Crystal & Case & Theory & Remark & Result \\
\hline
amorphous In-Ga oxide (In:Ga = 1:2) & Ga atom (neighbours O at 1.88, 1.90, 1.94 and 2.13 Å; nearest metal In at 3.00 Å; 1.93 Å from the defect) at an O vacancy (charge +1; the missing O was bonded to 1 In and 2 Ga; nearest metals Ga at 1.5 Å, Ga at 1.9 Å, In at 2.4 Å, Ga at 3.5 Å and Ga at 3.5 Å) & LAK on r²SCAN geometries & a learned potential made the glass; this form is never the stable one in HSE06 & spin-up minus spin-down s-electron count in the atomic PAW sphere 0.024 electrons; atomic p spin population (PAW sphere) 0.040 electrons; d component of the site-projected spin magnetisation (PAW sphere) 0.012 electrons \\
amorphous InGaZnO_x (In/Ga/Zn molar ratio 1/3/6) & O atom (neighbours Ga at 1.88 Å (which has 4 O), Ga at 1.89 Å (4 O), Ga at 2.30 Å (4 O); 5.26 Å from the defect) at an O vacancy holding one H (charge 0; as H on metal; the missing O was bonded to 1 Ga and 3 Zn; nearest metals Zn at 1.5 Å, Ga at 2.1 Å, Zn at 2.6 Å, Zn at 3.1 Å and Ga at 3.2 Å) & r2SCAN & a learned potential made the glass; this form is never the stable one in HSE06 & spin-up minus spin-down s-electron count in the atomic PAW sphere 0.009 electrons; atomic p spin population (PAW sphere) 0.086 electrons \\
amorphous InGaZnO_x (In/Ga/Zn molar ratio 1/1/2) & O atom (neighbours Ga at 1.83 Å (which has 3 O), Ga at 1.86 Å (4 O), Zn at 2.05 Å (4 O); 2.79 Å from the defect) at an O vacancy (charge +1; the missing O was bonded to 1 Ga and 3 Zn; nearest metals Ga at 1.8 Å, Zn at 2.1 Å, Zn at 2.2 Å, Zn at 2.2 Å and In at 2.9 Å) & r2SCAN & a learned potential made the glass; it may ionize in a larger cell; this form is never the stable one in HSE06 & spin-up minus spin-down s-electron count in the atomic PAW sphere 0.006 electrons; atomic p spin population (PAW sphere) 0.053 electrons \\
amorphous InGaZnO4 of low density (5.24 g/cm³) & Zn atom (neighbours O at 1.95, 1.96 and 1.97 Å; nearest metal Zn at 2.79 Å; 2.14 Å from the defect) at an O vacancy holding one H (charge 0; as H on metal; the missing O was bonded to 1 In and 2 Zn; nearest metals Zn at 1.8 Å, In at 1.9 Å, Zn at 2.1 Å, Zn at 2.5 Å and Zn at 3.2 Å) & r2SCAN & a learned potential made the glass; this form is never the stable one in HSE06 & spin-up minus spin-down s-electron count in the atomic PAW sphere 0.008 electrons; atomic p spin population (PAW sphere) 0.016 electrons; d component of the site-projected spin magnetisation (PAW sphere) 0.012 electrons \\
non-crystalline Ga-Zn oxide of metal composition Ga:Zn = 1:1 & Ga atom (neighbours O at 1.83, 1.83, 1.85 and 1.87 Å; nearest metal Ga at 2.77 Å; 4.59 Å from the defect) at an O vacancy (charge +1; the missing O was bonded to 2 Ga and 1 Zn; nearest metals Ga at 1.8 Å, Zn at 2.0 Å, Ga at 2.7 Å, Ga at 3.5 Å and Ga at 3.6 Å) & r2SCAN & a learned potential made the glass; this form is never the stable one in HSE06 & spin-up minus spin-down s-electron count in the atomic PAW sphere 0.001 electrons; atomic p spin population (PAW sphere) 0.001 electrons; d component of the site-projected spin magnetisation (PAW sphere) 0.000 electrons \\
non-crystalline In-Zn oxide of metal composition In:Zn = 1:5 & H atom (neighbours Zn at 1.74 Å (which has 4 O), Zn at 2.23 Å (4 O); nearest O at 2.25 and 2.30 Å) with the most spin in its sphere at interstitial H (charge 0; as H on metal; nearest metals Zn at 1.7 Å, Zn at 2.2 Å, Zn at 2.6 Å, In at 2.6 Å and Zn at 2.6 Å) & HSE06 on r²SCAN geometries & a learned potential made the glass; this form is never the stable one in HSE06 & spin-up minus spin-down s-electron count in the atomic PAW sphere 0.260 electrons \\
amorphous InGaZnO_x (In/Ga/Zn molar ratio 3/2/1) & In atom (neighbours O at 2.03, 2.05, 2.17, 2.21, 2.32 and 2.47 Å; nearest metal In at 3.07 Å; 4.85 Å from the defect) at an O vacancy holding two H (charge +1; as H2; the missing O was bonded to 2 In, 1 Ga and 1 Zn; nearest metals Ga at 2.0 Å, Zn at 2.6 Å, In at 2.8 Å, In at 3.1 Å and In at 3.6 Å) & r2SCAN & a learned potential made the glass; it may ionize in a larger cell; this form is never the stable one in HSE06 & spin-up minus spin-down s-electron count in the atomic PAW sphere 0.007 electrons; atomic p spin population (PAW sphere) 0.002 electrons; d component of the site-projected spin magnetisation (PAW sphere) 0.001 electrons \\
non-crystalline Ga-Zn oxide of metal composition Ga:Zn = 5:1 & Ga atom (neighbours O at 1.85, 1.85, 1.86, 1.89 and 2.29 Å; nearest metal Ga at 3.00 Å; 3.01 Å from the defect) at interstitial H (charge 0; as H on metal; nearest metals Ga at 2.0 Å, Ga at 2.4 Å, Ga at 2.9 Å, Ga at 3.0 Å and Ga at 3.0 Å) & HSE06 on r²SCAN geometries & a learned potential made the glass; this form is never the stable one in HSE06 & spin-up minus spin-down s-electron count in the atomic PAW sphere -0.001 electrons; atomic p spin population (PAW sphere) -0.001 electrons; d component of the site-projected spin magnetisation (PAW sphere) 0.001 electrons \\
amorphous InGaZnO_x (In/Ga/Zn molar ratio 1/1/4) & Zn atom (neighbours O at 1.87, 2.01 and 2.17 Å; H at 1.63 Å; nearest metal Ga at 2.62 Å; 1.37 Å from the defect) at an O vacancy holding one H (charge 0; as H on metal; the missing O was bonded to 2 Ga and 2 Zn; nearest metals Zn at 1.4 Å, Ga at 1.9 Å, Ga at 2.3 Å, Zn at 2.6 Å and Zn at 3.0 Å) & LAK on r²SCAN geometries & a learned potential made the glass; this form is never the stable one in HSE06 & spin-up minus spin-down s-electron count in the atomic PAW sphere -0.004 electrons; atomic p spin population (PAW sphere) -0.001 electrons; d component of the site-projected spin magnetisation (PAW sphere) 0.020 electrons \\
amorphous InGaZnO_x (In/Ga/Zn molar ratio 10/1/1) & In atom (neighbours O at 2.04, 2.06, 2.07 and 2.08 Å; nearest metal Ga at 2.93 Å; 2.25 Å from the defect) at an O vacancy (charge +1; the missing O was bonded to 3 In; nearest metals In at 2.0 Å, In at 2.2 Å, In at 2.3 Å, In at 3.1 Å and In at 3.6 Å) & r2SCAN & a learned potential made the glass; it may ionize in a larger cell; this form is never the stable one in HSE06 & spin-up minus spin-down s-electron count in the atomic PAW sphere 0.012 electrons; atomic p spin population (PAW sphere) 0.013 electrons; d component of the site-projected spin magnetisation (PAW sphere) 0.006 electrons \\
non-crystalline Ga-Zn oxide of metal composition Ga:Zn = 1:5 & Zn atom (neighbours O at 1.86, 1.88 and 1.92 Å; nearest metal Ga at 2.72 Å; 2.29 Å from the defect) at an O vacancy (charge +1; the missing O was bonded to 1 Ga and 3 Zn; nearest metals Ga at 1.8 Å, Zn at 2.3 Å, Zn at 2.3 Å, Zn at 2.4 Å and Zn at 3.5 Å) & HSE06 on r²SCAN geometries & a learned potential made the glass; this form is never the stable one in HSE06 & spin-up minus spin-down s-electron count in the atomic PAW sphere 0.000 electrons; atomic p spin population (PAW sphere) 0.007 electrons; d component of the site-projected spin magnetisation (PAW sphere) 0.009 electrons \\
Ga2O3 in the amorphous state & Ga atom (neighbours O at 1.84, 1.85 and 1.86 Å; nearest metal Ga at 2.94 Å; 1.66 Å from the defect) with the most spin in its sphere at an O vacancy (charge +1; the missing O was bonded to 3 Ga; nearest metals Ga at 1.7 Å, Ga at 1.8 Å, Ga at 2.1 Å, Ga at 3.1 Å and Ga at 3.1 Å) & r2SCAN & a learned potential made the glass; this form is never the stable one in HSE06 & spin-up minus spin-down s-electron count in the atomic PAW sphere 0.123 electrons; atomic p spin population (PAW sphere) 0.113 electrons; d component of the site-projected spin magnetisation (PAW sphere) 0.005 electrons \\
amorphous InGaZnO_x (In/Ga/Zn molar ratio 1/2/1) & Zn atom (neighbours O at 1.94, 1.97, 2.01 and 2.05 Å; nearest metal In at 2.96 Å; 4.77 Å from the defect) at an O vacancy (charge +1; the missing O was bonded to 1 In, 1 Ga and 1 Zn; nearest metals Ga at 2.0 Å, Zn at 2.0 Å, In at 2.9 Å, Ga at 3.1 Å and Ga at 3.2 Å) & HSE06 on r²SCAN geometries & a learned potential made the glass; this form is never the stable one in HSE06 & spin-up minus spin-down s-electron count in the atomic PAW sphere 0.003 electrons; atomic p spin population (PAW sphere) 0.002 electrons; d component of the site-projected spin magnetisation (PAW sphere) 0.001 electrons \\
non-crystalline In-Ga oxide of metal composition In:Ga = 1:1 & Ga atom (neighbours O at 1.83, 1.85, 1.85 and 1.88 Å; nearest metal Ga at 3.08 Å; 5.22 Å from the defect) at an O vacancy (charge +1; the missing O was bonded to 3 In; nearest metals In at 2.0 Å, In at 2.1 Å, In at 2.5 Å, Ga at 3.4 Å and In at 3.4 Å) & LAK on r²SCAN geometries & a learned potential made the glass; this form is never the stable one in HSE06 & spin-up minus spin-down s-electron count in the atomic PAW sphere 0.001 electrons; atomic p spin population (PAW sphere) 0.002 electrons; d component of the site-projected spin magnetisation (PAW sphere) 0.001 electrons \\
amorphous InGaZnO_x (In/Ga/Zn molar ratio 3/1/1) & H atom (neighbours Zn at 1.73 Å (which has 3 O), In at 1.90 Å (5 O); nearest O at 2.74 and 2.83 Å) at an O vacancy holding one H (charge 0; as H on metal; the missing O was bonded to 3 In; nearest metals In at 1.9 Å, In at 2.1 Å, In at 2.5 Å, Zn at 2.6 Å and In at 3.6 Å) & LAK on r²SCAN geometries & a learned potential made the glass; this form is never the stable one in HSE06 & spin-up minus spin-down s-electron count in the atomic PAW sphere 0.030 electrons \\
amorphous In-Zn oxide (In:Zn = 1:1) & H atom (neighbours Zn at 1.76 Å (which has 4 O), Zn at 1.83 Å (4 O); nearest O at 2.39 and 2.43 Å) with the most spin in its sphere at interstitial H (charge 0; as H on metal; nearest metals Zn at 1.8 Å, Zn at 1.8 Å, In at 2.9 Å, In at 3.0 Å and Zn at 3.2 Å) & r2SCAN & a learned potential made the glass; the structure isn't a minimum in HSE06; this form is never the stable one in HSE06 & spin-up minus spin-down s-electron count in the atomic PAW sphere 0.190 electrons \\
non-crystalline In-Zn oxide of metal composition In:Zn = 1:3 & O atom (neighbours Zn at 1.92 Å (which has 3 O), Zn at 1.99 Å (4 O), Zn at 2.02 Å (4 O), In at 2.20 Å (6 O); 2.75 Å from the defect) at an O vacancy (charge +1; the missing O was bonded to 1 In and 3 Zn; nearest metals Zn at 1.6 Å, In at 2.1 Å, Zn at 2.1 Å, Zn at 2.5 Å and Zn at 3.1 Å) & LAK on r²SCAN geometries & a learned potential made the glass; it may ionize in a larger cell; this form is never the stable one in HSE06 & spin-up minus spin-down s-electron count in the atomic PAW sphere 0.004 electrons; atomic p spin population (PAW sphere) 0.041 electrons \\
non-crystalline In-Zn oxide of metal composition In:Zn = 1:2 & In atom (neighbours O at 2.05, 2.05, 2.08 and 2.10 Å; nearest metal Zn at 3.06 Å; 2.52 Å from the defect) at an O vacancy (charge +1; the missing O was bonded to 4 In; nearest metals In at 1.9 Å, In at 2.0 Å, In at 2.5 Å, Zn at 2.9 Å and In at 3.0 Å) & LAK on r²SCAN geometries & a learned potential made the glass; it may ionize in a larger cell; this form is never the stable one in HSE06 & spin-up minus spin-down s-electron count in the atomic PAW sphere 0.000 electrons; atomic p spin population (PAW sphere) -0.003 electrons; d component of the site-projected spin magnetisation (PAW sphere) 0.002 electrons \\
amorphous Ga-Zn oxide (Ga:Zn = 1:2) & O atom (neighbours Ga at 1.85 Å (which has 4 O), Zn at 1.89 Å (4 O), Zn at 1.93 Å (3 O); 3.22 Å from the defect) at an O vacancy holding one H (charge 0; as H on metal; the missing O was bonded to 1 Ga and 3 Zn; nearest metals Ga at 1.8 Å, Zn at 2.1 Å, Zn at 2.2 Å, Zn at 3.0 Å and Ga at 3.3 Å) & r2SCAN & a learned potential made the glass; this form is never the stable one in HSE06 & spin-up minus spin-down s-electron count in the atomic PAW sphere 0.006 electrons; atomic p spin population (PAW sphere) 0.048 electrons \\
amorphous Ga-Zn oxide (Ga:Zn = 2:1) & H atom (neighbours Zn at 1.71 Å (which has 4 O), Ga at 1.91 Å (5 O); nearest O at 2.35 and 2.36 Å) with the most spin in its sphere at interstitial H (charge 0; as H on metal; nearest metals Zn at 1.7 Å, Ga at 1.9 Å, Ga at 2.6 Å, Zn at 2.8 Å and Ga at 3.4 Å) & r2SCAN & a learned potential made the glass; the structure isn't a minimum in HSE06; this form is never the stable one in HSE06 & spin-up minus spin-down s-electron count in the atomic PAW sphere 0.230 electrons \\
amorphous InGaZnO_x (In/Ga/Zn molar ratio 4/2/3) & In atom (neighbours O at 2.04, 2.04, 2.06 and 2.07 Å; nearest metal Ga at 3.26 Å; 4.85 Å from the defect) at an O vacancy (charge +1; the missing O was bonded to 1 In, 1 Ga and 1 Zn; nearest metals Ga at 1.9 Å, Zn at 2.4 Å, In at 2.5 Å, Zn at 2.9 Å and In at 3.5 Å) & HSE06 on r²SCAN geometries & a learned potential made the glass; it may ionize in a larger cell; this form is never the stable one in HSE06 & spin-up minus spin-down s-electron count in the atomic PAW sphere 0.006 electrons; atomic p spin population (PAW sphere) 0.002 electrons; d component of the site-projected spin magnetisation (PAW sphere) 0.001 electrons \\
amorphous InGaZnO_x (In/Ga/Zn molar ratio 2/1/1) & Zn atom (neighbours O at 1.92, 1.95, 2.06 and 2.07 Å; H at 1.90 Å; nearest metal Zn at 3.04 Å; 1.9 Å from the defect) at interstitial H (charge 0; as H on metal; nearest metals Zn at 1.8 Å, Zn at 1.9 Å, In at 2.0 Å, Zn at 2.4 Å and Ga at 3.2 Å) & LAK on r²SCAN geometries & a learned potential made the glass; this form is never the stable one in HSE06 & spin-up minus spin-down s-electron count in the atomic PAW sphere -0.004 electrons; atomic p spin population (PAW sphere) -0.004 electrons; d component of the site-projected spin magnetisation (PAW sphere) 0.039 electrons \\